DFT results

When BeSiP2 (Pna21) is calculated with DFT (PBEsol), the hole mass (harmonic mean over directions) is 0.384 m_e, the shear modulus (Hill average) is 69.10 GPa, the Young's modulus (Hill average) is 167.7 GPa, the Poisson's ratio (Hill average) is 0.214 and the longitudinal speed of sound in a polycrystal is 8.720 km/s.